With r²SCAN, we obtain for interstitial B at the Σ7 (321)[-111] symmetric tilt grain boundary in CsCl-type NiAl (solute coverage of 1.09 nm⁻²) (remark: not checked against measurements) a segregation energy relative to the equivalent site in bulk NiAl (negative if bound), most stable site of -2.81 eV.